Relaxed structures from a DFT study of the etch step (*N)Si(OH)3 + H2O(g) + H2O(g) → *NH + H2O(g) + Si(OH)4(g) (H2O breaking the last Si-N back bond, with a second H2O as the proton's relay; once the site has reacted with 2 H2O) on β-Si3N4(0001) with 6.0 NH2 and 6.0 NH per nm²

They can include metastable forms, forms that only their symmetry keeps from distorting, and reference structures, such as a clean host or a free molecule. Many lattices were held, and may come from another functional. Learned potentials proposed many of the starting structures, and made any amorphous part.

A slab (52 H, 68 N, 5 O and 45 Si atoms), relaxed in r2SCAN+rVV10 with the first 60 atoms held:
170
Lattice="13.1581 0 0 -6.5791 11.3953 0 0 0 27.5" pbc="T T F"
H 10.91 0.98 6
H 6.86 1.36 6
H 1.97 1.46 6
H 4.33 4.77 6
H 0.28 5.16 6
H 8.55 5.26 6
H -2.25 8.57 6
H 6.86 8.96 6
H 1.97 9.06 6
H 4.55 1.87 6.36
H -0.66 2.73 6.36
H 9.27 3 6.36
H -2.03 5.66 6.36
H 5.92 6.52 6.36
H 2.69 6.8 6.36
H 4.55 9.46 6.36
H -0.66 10.32 6.36
H -3.89 10.6 6.36
N 8.77 0 7.2
Si 10.49 0.21 7.2
Si 7.73 1.38 7.2
Si 1.52 2.21 7.2
N -0.2 2.39 7.2
N 4.61 2.43 7.2
N 8.75 2.78 7.2
N 2.19 3.8 7.2
Si 3.91 4.01 7.2
Si 1.15 5.18 7.2
Si 8.1 6.01 7.2
N -1.97 6.22 7.2
N 6.38 6.19 7.2
N 2.17 6.58 7.2
N 8.768 7.6 7.2
Si -2.67 7.81 7.2
Si 7.73 8.98 7.2
Si 1.52 9.8 7.2
N -0.2 9.99 7.2
N 4.61 10.02 7.2
N -4.41 10.38 7.2
N 4.39 0 8.65
N 10.98 1.02 8.65
N 1.97 1.37 8.65
N 6.78 1.41 8.65
Si 5.06 1.59 8.65
Si -1.15 2.42 8.65
Si 9.25 3.59 8.65
N -2.19 3.8 8.65
N 4.41 4.82 8.65
N 0.2 5.2 8.65
N 8.55 5.17 8.65
Si -1.52 5.39 8.65
Si 5.43 6.22 8.65
Si 2.67 7.38 8.65
N 4.39 7.6 8.65
N -2.17 8.62 8.65
N 1.97 8.97 8.65
N 6.78 9 8.65
Si 5.06 9.19 8.65
Si -1.15 10.02 8.65
Si -3.91 11.18 8.65
N 8.763 0.004 10.129
Si 10.482 0.201 10.098
Si 7.735 1.399 10.104
Si 1.502 2.213 10.093
N -0.222 2.399 10.087
N 4.633 2.422 10.094
N 8.758 2.8 10.099
Si 3.919 4.001 10.118
Si 1.155 5.185 10.127
Si 8.086 6.005 10.101
N -1.934 6.216 10.104
N 6.36 6.184 10.093
N 2.177 6.59 10.095
N -4.38 7.591 10.131
Si -2.657 7.796 10.104
Si 7.743 8.982 10.102
Si 1.508 9.808 10.097
N -0.214 9.984 10.094
N 4.617 10.016 10.092
N -4.379 10.368 10.094
N 2.197 3.801 10.175
N 10.968 1.008 11.545
N 2.006 1.334 11.453
Si -1.179 2.41 11.533
Si 2.682 7.407 11.541
Si -3.883 11.18 11.547
N 6.794 1.43 11.561
Si 5.072 1.586 11.553
Si 9.247 3.61 11.56
N -2.191 3.806 11.65
N 4.4 4.81 11.588
N 0.242 5.2 11.614
N 8.539 5.185 11.556
Si -1.486 5.384 11.57
Si 5.419 6.219 11.552
N 4.397 7.614 11.64
N -2.162 8.605 11.557
N 1.966 8.978 11.55
N 6.81 9.048 11.56
Si 5.09 9.2 11.552
Si -1.145 9.999 11.559
N -2.169 11.383 11.657
H 2.201 1.967 12.224
N -0.18 2.408 12.896
N 4.503 2.439 12.916
N 8.753 2.733 12.944
N -2.05 6.251 12.932
N 6.45 6.281 12.9
N 2.223 6.509 12.911
N -0.14 10.007 12.941
N 4.579 10.075 12.93
Si 10.48 0.245 13.024
Si 7.72 1.37 13.023
Si 8.133 6.05 13.003
Si -2.676 7.841 13.022
Si 7.724 9.006 13.037
Si 1.553 9.815 13.006
N -4.419 10.404 12.992
H 0.358 1.568 13.059
Si 3.954 4.05 13.091
Si 1.169 5.17 13.107
N 8.775 0.007 13.184
N -4.378 7.643 13.176
H 4.092 1.797 13.594
H 9.511 2.69 13.626
N 2.274 3.911 13.603
H -2.501 5.623 13.602
H 2.957 6.525 13.612
H 6.105 6.942 13.598
H -3.639 10.288 13.646
H -0.475 10.704 13.61
H -0.606 2.735 13.747
H 4.24 9.444 13.651
H 2.014 0.689 14.19
H -0.64 6.012 14.313
N 6.708 1.284 14.415
N 4.69 4.865 14.447
H 5.698 4.947 14.367
N 8.67 5.209 14.411
N -2.23 8.743 14.418
N 2.072 8.946 14.433
N 6.718 8.894 14.428
N 10.876 1.11 14.467
H 8.38 4.246 14.522
N 0.137 5.382 14.492
H 1.598 8.052 14.532
H 5.997 1.989 14.552
H -1.259 8.977 14.564
H 6.068 9.637 14.633
O 2.467 1.344 14.747
H 11.823 1.271 14.782
Si 1.994 2.885 15.007
H 4.315 6.477 15.206
H 3.59 7.887 15.213
H 10.293 0.859 15.255
H 7.177 1.062 15.283
H 0.05 3.809 15.29
H 4.434 4.348 15.291
H 0.665 5.7 15.307
H 8.602 5.722 15.28
H -2.697 8.49 15.278
H 7.171 8.567 15.27
H 1.905 9.5 15.269
O 0.458 2.94 15.551
O 4.016 7.225 15.791
O 3.015 3.328 16.212
H 2.717 4.164 16.628
H 2.812 6.434 16.574
O 2.073 5.843 16.901
H 1.925 6.075 17.822

A slab (52 H, 68 N, 5 O and 45 Si atoms), relaxed in r2SCAN+rVV10 with the first 60 atoms held:
170
Lattice="13.1581 0 0 -6.5791 11.3953 0 0 0 27.5" pbc="T T F"
H 10.91 0.98 6
H 6.86 1.36 6
H 1.97 1.46 6
H 4.33 4.77 6
H 0.28 5.16 6
H 8.55 5.26 6
H -2.25 8.57 6
H 6.86 8.96 6
H 1.97 9.06 6
H 4.55 1.87 6.36
H -0.66 2.73 6.36
H 9.27 3 6.36
H -2.03 5.66 6.36
H 5.92 6.52 6.36
H 2.69 6.8 6.36
H 4.55 9.46 6.36
H -0.66 10.32 6.36
H -3.89 10.6 6.36
N 8.77 0 7.2
Si 10.49 0.21 7.2
Si 7.73 1.38 7.2
Si 1.52 2.21 7.2
N -0.2 2.39 7.2
N 4.61 2.43 7.2
N 8.75 2.78 7.2
N 2.19 3.8 7.2
Si 3.91 4.01 7.2
Si 1.15 5.18 7.2
Si 8.1 6.01 7.2
N -1.97 6.22 7.2
N 6.38 6.19 7.2
N 2.17 6.58 7.2
N 8.768 7.6 7.2
Si -2.67 7.81 7.2
Si 7.73 8.98 7.2
Si 1.52 9.8 7.2
N -0.2 9.99 7.2
N 4.61 10.02 7.2
N -4.41 10.38 7.2
N 4.39 0 8.65
N 10.98 1.02 8.65
N 1.97 1.37 8.65
N 6.78 1.41 8.65
Si 5.06 1.59 8.65
Si -1.15 2.42 8.65
Si 9.25 3.59 8.65
N -2.19 3.8 8.65
N 4.41 4.82 8.65
N 0.2 5.2 8.65
N 8.55 5.17 8.65
Si -1.52 5.39 8.65
Si 5.43 6.22 8.65
Si 2.67 7.38 8.65
N 4.39 7.6 8.65
N -2.17 8.62 8.65
N 1.97 8.97 8.65
N 6.78 9 8.65
Si 5.06 9.19 8.65
Si -1.15 10.02 8.65
Si -3.91 11.18 8.65
N 8.771 0.011 10.136
Si 10.493 0.209 10.107
Si 7.735 1.4 10.104
Si 1.499 2.207 10.095
N -0.221 2.409 10.089
N 4.628 2.422 10.086
N 8.757 2.801 10.099
Si 3.922 4 10.125
Si 1.158 5.184 10.122
Si 8.084 6 10.103
N -1.941 6.218 10.096
N 6.357 6.187 10.095
N 2.18 6.586 10.096
N 8.772 7.586 10.133
Si -2.664 7.798 10.101
Si 7.737 8.975 10.101
Si 1.515 9.812 10.103
N -0.209 9.984 10.091
N 4.618 10.019 10.092
N -4.375 10.351 10.083
N 2.199 3.797 10.201
N 1.985 1.296 11.437
Si 5.063 1.568 11.532
Si 2.672 7.412 11.545
Si -3.88 11.156 11.532
N 10.999 1.011 11.56
N 6.785 1.435 11.557
Si -1.161 2.424 11.552
Si 9.241 3.607 11.564
N -2.195 3.804 11.647
N 4.418 4.808 11.603
N 0.227 5.191 11.595
N 8.53 5.182 11.56
Si -1.508 5.383 11.558
Si 5.419 6.237 11.556
N 4.388 7.618 11.636
N -2.173 8.609 11.551
N 1.965 8.984 11.554
N 6.802 9.049 11.56
Si 5.079 9.207 11.557
Si -1.136 9.989 11.556
N -2.169 11.368 11.645
H 2.152 1.887 12.24
N 4.424 2.415 12.864
N -0.128 2.465 12.914
N 8.744 2.731 12.943
N -2.077 6.258 12.901
N 6.445 6.286 12.905
N 2.186 6.508 12.898
N -0.139 9.992 12.94
N 4.577 10.075 12.939
Si 10.477 0.247 13.032
Si 7.713 1.365 13.021
Si 8.128 6.05 13.009
Si -2.686 7.842 13.014
Si 7.711 9 13.038
Si 1.556 9.801 13.033
N -4.41 10.39 12.991
Si 4.066 4.046 13.114
Si 1.068 5.24 13.112
N 8.771 0.009 13.177
H 0.263 1.568 13.172
N -4.388 7.646 13.179
H 4.058 1.77 13.561
H 9.507 2.673 13.621
H -2.463 5.626 13.603
H 6.079 6.91 13.624
H 4.178 9.437 13.63
H -3.608 10.229 13.613
H -0.492 10.663 13.624
H -0.499 2.939 13.731
H 2.765 6.679 13.716
N 2.331 4.049 13.855
H 2.019 0.519 14.046
N 6.681 1.294 14.397
H 5.806 4.919 14.431
N 8.656 5.211 14.416
N 0.012 5.317 14.43
H -0.686 6.044 14.385
N -2.229 8.732 14.415
N 6.713 8.92 14.441
N 2.139 9.005 14.438
N 10.873 1.137 14.455
O 2.468 1.266 14.503
H 8.395 4.241 14.532
N 4.814 4.738 14.494
H 6.001 2.026 14.552
H 2.547 4.778 14.586
H -1.249 8.927 14.567
H 6.067 9.68 14.604
H 11.803 1.403 14.749
H 1.869 8.081 14.75
Si 2.001 2.684 15.095
H 2.294 9.605 15.237
H 10.307 0.906 15.26
H 7.113 1.012 15.267
H 4.56 4.242 15.348
H 8.629 5.721 15.288
H -2.69 8.456 15.272
H 7.215 8.685 15.289
H 0.347 5.176 15.38
O 0.49 2.682 15.66
O 2.555 6.28 15.847
H 3.49 6.186 16.059
O 3.044 3.1 16.271
H 0.486 3.389 16.395
H 2.033 5.717 16.519
H 2.499 3.675 16.905
O 1.181 4.6 17.201
H 0.865 4.803 18.084

A slab (52 H, 68 N, 5 O and 45 Si atoms), relaxed in r2SCAN+rVV10 with the first 60 atoms held:
170
Lattice="13.1581 0 0 -6.5791 11.3953 0 0 0 27.5" pbc="T T F"
H 10.91 0.98 6
H 6.86 1.36 6
H 1.97 1.46 6
H 4.33 4.77 6
H 0.28 5.16 6
H 8.55 5.26 6
H -2.25 8.57 6
H 6.86 8.96 6
H 1.97 9.06 6
H 4.55 1.87 6.36
H -0.66 2.73 6.36
H 9.27 3 6.36
H -2.03 5.66 6.36
H 5.92 6.52 6.36
H 2.69 6.8 6.36
H 4.55 9.46 6.36
H -0.66 10.32 6.36
H -3.89 10.6 6.36
N 8.77 0 7.2
Si 10.49 0.21 7.2
Si 7.73 1.38 7.2
Si 1.52 2.21 7.2
N -0.2 2.39 7.2
N 4.61 2.43 7.2
N 8.75 2.78 7.2
N 2.19 3.8 7.2
Si 3.91 4.01 7.2
Si 1.15 5.18 7.2
Si 8.1 6.01 7.2
N -1.97 6.22 7.2
N 6.38 6.19 7.2
N 2.17 6.58 7.2
N 8.768 7.6 7.2
Si -2.67 7.81 7.2
Si 7.73 8.98 7.2
Si 1.52 9.8 7.2
N -0.2 9.99 7.2
N 4.61 10.02 7.2
N -4.41 10.38 7.2
N 4.39 0 8.65
N 10.98 1.02 8.65
N 1.97 1.37 8.65
N 6.78 1.41 8.65
Si 5.06 1.59 8.65
Si -1.15 2.42 8.65
Si 9.25 3.59 8.65
N -2.19 3.8 8.65
N 4.41 4.82 8.65
N 0.2 5.2 8.65
N 8.55 5.17 8.65
Si -1.52 5.39 8.65
Si 5.43 6.22 8.65
Si 2.67 7.38 8.65
N 4.39 7.6 8.65
N -2.17 8.62 8.65
N 1.97 8.97 8.65
N 6.78 9 8.65
Si 5.06 9.19 8.65
Si -1.15 10.02 8.65
Si -3.91 11.18 8.65
N 8.771 0.014 10.135
Si 10.494 0.21 10.107
Si 7.731 1.402 10.106
Si 1.502 2.207 10.099
N -0.219 2.417 10.088
N 4.627 2.419 10.087
N 8.755 2.801 10.097
Si 3.923 3.998 10.127
Si 1.159 5.186 10.121
Si 8.084 6 10.103
N -1.94 6.216 10.097
N 6.357 6.186 10.094
N 2.182 6.588 10.097
N 8.774 7.584 10.133
Si -2.662 7.797 10.102
Si 7.74 8.973 10.099
Si 1.513 9.816 10.1
N -0.21 9.984 10.089
N 4.619 10.02 10.091
N -4.373 10.345 10.077
N 2.201 3.801 10.203
N 1.974 1.291 11.433
Si 5.051 1.555 11.534
Si 2.668 7.422 11.542
Si -3.897 11.151 11.537
N 11.006 1.015 11.556
N 6.777 1.44 11.559
Si -1.155 2.43 11.552
Si 9.242 3.605 11.56
N -2.198 3.807 11.639
N 4.427 4.804 11.612
N 0.233 5.207 11.598
N 8.526 5.177 11.559
Si -1.506 5.383 11.559
Si 5.421 6.24 11.554
N 4.386 7.618 11.638
N -2.162 8.594 11.553
N 1.967 8.993 11.552
N 6.804 9.034 11.558
Si 5.085 9.206 11.555
Si -1.142 9.986 11.553
N -2.179 11.358 11.636
H 2.056 1.809 12.3
N 4.41 2.385 12.876
N -0.152 2.559 12.918
N 8.744 2.731 12.943
N -2.06 6.25 12.917
N 6.446 6.295 12.907
N 2.173 6.533 12.907
N -0.14 9.995 12.932
N 4.579 10.074 12.935
Si 10.484 0.249 13.022
Si 7.708 1.367 13.021
Si 8.131 6.041 13.007
Si -2.679 7.837 13.02
Si 7.723 8.987 13.033
Si 1.553 9.816 13.028
N -4.404 10.351 12.967
Si 4.087 4.015 13.11
Si 1.084 5.235 13.108
N 8.777 0.02 13.169
H 0.433 1.799 13.232
N -4.38 7.626 13.188
H 3.878 1.771 13.498
H 9.509 2.668 13.617
H -2.48 5.617 13.6
H 6.109 6.965 13.601
H 4.171 9.437 13.62
H -3.633 10.28 13.634
H -0.492 10.664 13.619
H -0.566 3.037 13.709
H 2.767 6.725 13.712
N 2.397 4.114 13.914
O 2.224 1.566 14.26
H 5.896 4.907 14.297
N 10.906 1.136 14.444
N 6.683 1.272 14.395
N 8.649 5.19 14.415
H -0.669 6.018 14.412
N -2.214 8.721 14.423
N 6.71 8.894 14.429
N 2.121 9.046 14.445
H 1.893 0.699 14.515
H 5.882 1.874 14.518
H 8.388 4.218 14.52
N 4.929 4.667 14.488
H 2.656 4.9 14.53
N 0.047 5.306 14.46
H -1.235 8.924 14.57
H 6.053 9.645 14.59
H 11.872 1.313 14.695
H 1.949 8.102 14.749
H 4.879 3.978 15.237
H 2.384 9.633 15.222
H 10.384 0.852 15.264
H 7.09 0.98 15.271
Si 2.058 2.866 15.339
H 8.596 5.698 15.287
H -2.677 8.453 15.281
H 7.183 8.633 15.284
H 0.516 5.27 15.36
H 4.096 6.114 15.408
O 0.533 2.331 15.806
O 3.355 6.63 15.8
O 3.481 2.435 16.135
H 0.007 3.009 16.238
H 2.847 5.941 16.266
O 1.898 4.333 16.395
H 3.659 3.02 16.876
H 1.638 4.089 17.288

A slab (52 H, 68 N, 5 O and 45 Si atoms), relaxed in r2SCAN+rVV10 with the first 60 atoms held:
170
Lattice="13.1581 0 0 -6.5791 11.3953 0 0 0 27.5" pbc="T T F"
H 10.91 0.98 6
H 6.86 1.36 6
H 1.97 1.46 6
H 4.33 4.77 6
H 0.28 5.16 6
H 8.55 5.26 6
H -2.25 8.57 6
H 6.86 8.96 6
H 1.97 9.06 6
H 4.55 1.87 6.36
H -0.66 2.73 6.36
H 9.27 3 6.36
H -2.03 5.66 6.36
H 5.92 6.52 6.36
H 2.69 6.8 6.36
H 4.55 9.46 6.36
H -0.66 10.32 6.36
H -3.89 10.6 6.36
N 8.77 0 7.2
Si 10.49 0.21 7.2
Si 7.73 1.38 7.2
Si 1.52 2.21 7.2
N -0.2 2.39 7.2
N 4.61 2.43 7.2
N 8.75 2.78 7.2
N 2.19 3.8 7.2
Si 3.91 4.01 7.2
Si 1.15 5.18 7.2
Si 8.1 6.01 7.2
N -1.97 6.22 7.2
N 6.38 6.19 7.2
N 2.17 6.58 7.2
N 8.768 7.6 7.2
Si -2.67 7.81 7.2
Si 7.73 8.98 7.2
Si 1.52 9.8 7.2
N -0.2 9.99 7.2
N 4.61 10.02 7.2
N -4.41 10.38 7.2
N 4.39 0 8.65
N 10.98 1.02 8.65
N 1.97 1.37 8.65
N 6.78 1.41 8.65
Si 5.06 1.59 8.65
Si -1.15 2.42 8.65
Si 9.25 3.59 8.65
N -2.19 3.8 8.65
N 4.41 4.82 8.65
N 0.2 5.2 8.65
N 8.55 5.17 8.65
Si -1.52 5.39 8.65
Si 5.43 6.22 8.65
Si 2.67 7.38 8.65
N 4.39 7.6 8.65
N -2.17 8.62 8.65
N 1.97 8.97 8.65
N 6.78 9 8.65
Si 5.06 9.19 8.65
Si -1.15 10.02 8.65
Si -3.91 11.18 8.65
N 8.772 0.012 10.137
Si 10.495 0.21 10.108
Si 7.731 1.397 10.105
Si 1.504 2.207 10.1
N -0.219 2.418 10.093
N 4.626 2.419 10.088
N 8.752 2.798 10.095
Si 3.923 3.999 10.126
Si 1.156 5.187 10.121
Si 8.082 5.999 10.103
N -1.946 6.215 10.094
N 6.357 6.185 10.095
N 2.179 6.588 10.093
N 8.775 7.583 10.135
Si -2.662 7.798 10.102
Si 7.742 8.974 10.099
Si 1.513 9.814 10.101
N -0.211 9.982 10.092
N 4.621 10.021 10.091
N -4.372 10.346 10.079
N 2.198 3.802 10.206
N 1.972 1.293 11.439
Si 5.055 1.562 11.539
Si 2.679 7.421 11.533
Si -3.893 11.153 11.538
N 11.006 1.012 11.561
N 6.781 1.435 11.559
Si -1.161 2.431 11.553
Si 9.232 3.601 11.558
N 10.949 3.804 11.633
N 4.42 4.805 11.605
N 0.222 5.218 11.598
N 8.515 5.173 11.56
Si -1.517 5.378 11.552
Si 5.417 6.232 11.554
N 4.393 7.618 11.63
N -2.155 8.586 11.559
N 1.968 8.987 11.551
N 6.807 9.032 11.556
Si 5.089 9.205 11.552
Si -1.139 9.986 11.56
N -2.175 11.361 11.642
H 2.098 1.816 12.3
N 4.433 2.402 12.882
N -0.178 2.599 12.944
N 8.746 2.723 12.942
N -2.095 6.22 12.921
N 6.431 6.286 12.917
N 2.209 6.518 12.89
N -0.134 9.99 12.941
N 4.585 10.069 12.934
Si 10.486 0.239 13.027
Si 7.71 1.36 13.023
Si 8.113 6.034 13.009
Si -2.687 7.827 13.02
Si 7.724 8.983 13.03
Si 1.562 9.805 13.03
N -4.395 10.341 12.963
Si 4.037 4.023 13.106
Si 1.104 5.23 13.093
N 8.778 0.012 13.175
H 0.443 1.844 13.205
N -4.387 7.616 13.186
H 3.907 1.786 13.508
H 9.51 2.672 13.617
H -2.602 5.592 13.551
H 6.097 6.963 13.605
H 4.18 9.434 13.623
H -3.625 10.268 13.631
H -0.478 10.671 13.621
H 2.853 6.652 13.663
H -0.723 2.866 13.756
N 2.334 4.063 13.841
O 2.273 1.516 14.229
H -0.795 5.907 14.195
H 1.902 0.642 14.404
N 6.68 1.276 14.394
H 5.773 4.977 14.36
N 8.647 5.181 14.411
N -2.213 8.705 14.422
N 6.721 8.897 14.434
N 2.162 9.025 14.436
N 10.917 1.113 14.455
H 5.897 1.905 14.502
H 8.363 4.216 14.519
N 4.801 4.728 14.505
H 2.567 4.785 14.542
N 0.11 5.532 14.489
H -1.234 8.921 14.548
H 6.079 9.663 14.592
H 2.005 8.073 14.729
H 11.883 1.19 14.76
H 0.562 6.275 15.02
H 10.336 0.872 15.248
H 2.328 9.617 15.236
H 7.085 1.012 15.281
H 4.717 4.056 15.269
H 8.592 5.693 15.282
H -2.648 8.411 15.286
H 7.231 8.678 15.281
Si 1.931 2.733 15.355
H 3.758 6.073 15.592
O 0.512 1.909 15.79
H 0.716 4.542 15.879
O 2.929 6.435 15.966
O 3.374 2.537 16.186
O 1.485 4.104 16.31
H 2.486 5.646 16.345
H 0.083 2.368 16.519
H 3.374 3.076 16.983

A slab (52 H, 68 N, 5 O and 45 Si atoms), relaxed in r2SCAN+rVV10 with the first 60 atoms held:
170
Lattice="13.1581 0 0 -6.5791 11.3953 0 0 0 27.5" pbc="T T F"
H 10.91 0.98 6
H 6.86 1.36 6
H 1.97 1.46 6
H 4.33 4.77 6
H 0.28 5.16 6
H 8.55 5.26 6
H -2.25 8.57 6
H 6.86 8.96 6
H 1.97 9.06 6
H 4.55 1.87 6.36
H -0.66 2.73 6.36
H 9.27 3 6.36
H -2.03 5.66 6.36
H 5.92 6.52 6.36
H 2.69 6.8 6.36
H 4.55 9.46 6.36
H -0.66 10.32 6.36
H -3.89 10.6 6.36
N 8.77 0 7.2
Si 10.49 0.21 7.2
Si 7.73 1.38 7.2
Si 1.52 2.21 7.2
N -0.2 2.39 7.2
N 4.61 2.43 7.2
N 8.75 2.78 7.2
N 2.19 3.8 7.2
Si 3.91 4.01 7.2
Si 1.15 5.18 7.2
Si 8.1 6.01 7.2
N -1.97 6.22 7.2
N 6.38 6.19 7.2
N 2.17 6.58 7.2
N 8.768 7.6 7.2
Si -2.67 7.81 7.2
Si 7.73 8.98 7.2
Si 1.52 9.8 7.2
N -0.2 9.99 7.2
N 4.61 10.02 7.2
N -4.41 10.38 7.2
N 4.39 0 8.65
N 10.98 1.02 8.65
N 1.97 1.37 8.65
N 6.78 1.41 8.65
Si 5.06 1.59 8.65
Si -1.15 2.42 8.65
Si 9.25 3.59 8.65
N -2.19 3.8 8.65
N 4.41 4.82 8.65
N 0.2 5.2 8.65
N 8.55 5.17 8.65
Si -1.52 5.39 8.65
Si 5.43 6.22 8.65
Si 2.67 7.38 8.65
N 4.39 7.6 8.65
N -2.17 8.62 8.65
N 1.97 8.97 8.65
N 6.78 9 8.65
Si 5.06 9.19 8.65
Si -1.15 10.02 8.65
Si -3.91 11.18 8.65
N 8.768 0.005 10.125
Si 10.488 0.203 10.101
Si 7.736 1.396 10.101
Si 1.502 2.214 10.093
N -0.223 2.4 10.1
N 4.626 2.415 10.096
N 8.756 2.799 10.097
Si 3.921 3.999 10.113
Si 1.157 5.186 10.115
Si 8.087 6.005 10.101
N -1.957 6.211 10.097
N 6.365 6.201 10.091
N 2.182 6.588 10.098
N -4.383 7.592 10.133
Si -2.663 7.796 10.102
Si 7.739 8.979 10.102
Si 1.511 9.809 10.1
N -0.213 9.982 10.093
N 4.621 10.016 10.095
N -4.381 10.362 10.092
N 2.199 3.8 10.153
N 1.99 1.319 11.456
Si 5.071 1.569 11.55
Si -3.883 11.172 11.543
N 10.977 1.006 11.554
N 6.791 1.427 11.554
Si -1.172 2.41 11.558
Si 9.241 3.606 11.56
N 4.445 4.802 11.571
N 0.217 5.218 11.578
N 8.527 5.181 11.56
Si -1.502 5.382 11.559
Si 5.424 6.226 11.551
Si 2.672 7.409 11.552
N 4.392 7.611 11.642
N -2.162 8.592 11.559
N 1.964 8.981 11.55
N 6.809 9.045 11.567
Si 5.084 9.199 11.559
Si -1.141 9.986 11.558
N 10.96 3.801 11.651
N -2.17 11.369 11.651
H 2.238 1.956 12.206
N 4.508 2.41 12.925
N 8.744 2.727 12.942
N -2.047 6.229 12.944
N 6.433 6.275 12.926
N 2.175 6.544 12.932
N -0.145 9.987 12.943
N 4.585 10.069 12.942
Si 10.465 0.23 13.019
Si 7.716 1.359 13.014
N -0.203 2.448 12.965
Si 3.971 4.031 13.048
Si 1.151 5.17 13.049
Si 8.12 6.042 13.009
Si -2.668 7.82 13.023
Si 7.729 8.997 13.038
Si 1.55 9.795 13.023
N -4.388 10.386 13.004
N 8.762 -0.001 13.158
H 0.359 1.628 13.154
N -4.377 7.631 13.176
N 2.29 3.932 13.301
H 4.088 1.786 13.609
H 9.5 2.692 13.626
H -2.547 5.603 13.581
H 2.899 6.563 13.645
H 6.095 6.959 13.606
H 4.2 9.436 13.644
H -3.566 10.193 13.591
H -0.488 10.668 13.623
H 1.942 3.058 13.669
H -0.734 2.72 13.783
H 1.979 0.381 14.226
N 6.71 1.278 14.412
H 5.581 5.071 14.421
N 8.67 5.199 14.414
H -0.712 5.627 14.385
N -2.231 8.735 14.418
N 6.733 8.915 14.445
N 2.133 8.995 14.435
N 10.845 1.096 14.472
H 8.367 4.241 14.527
N 4.601 4.812 14.478
N 0.192 5.179 14.51
H 6.024 2.007 14.554
H -1.249 8.931 14.562
H 6.116 9.699 14.614
O 2.141 1.236 14.703
H 1.825 8.059 14.656
H 11.775 1.018 14.869
H 10.178 0.875 15.202
H 0.709 5.728 15.201
H 7.17 1.022 15.275
H 4.467 4.2 15.28
H 8.601 5.716 15.28
H -2.675 8.435 15.277
H 7.256 8.703 15.286
H 2.176 9.567 15.267
H 0.603 3.751 15.479
H 3.251 5.718 15.704
Si 1.438 1.625 16.113
O 0.146 0.613 16.227
O 1.069 3.198 16.178
O 2.523 5.83 16.344
H 2.181 4.93 16.456
H -0.235 0.526 17.105
O 2.411 1.348 17.396
H 2.658 2.127 17.899
